Simulation summary

crystal  case  method  remark  ⟨ICOHP⟩ of H–Cl bonds, added H bound to 1 Cl [eV]  avg. H-Cl bond order from ICOBI, added H on 1 Cl
diamond(100)-2×1 with two H per dimer (one per atom) and an adsorbed HCl coverage of 3.0 nm⁻²  periodic surface cell, 1.01 nm² in area  r2SCAN+rVV10  a rebuilt layer, which a real surface needn't reach; from a provisional projection  -7.60  0.86